[WC] Li2VF6 in No. 136: largest spin moment on one atom = 0.919 μB
[DFT (r2SCAN)] Al5P2Sb3 in I-4m2, O substituting for P, 1 in 10 (remark: doubtful: the result may have an error that comes from the set-up or the analysis): largest spin moment on one atom = 0.154 μB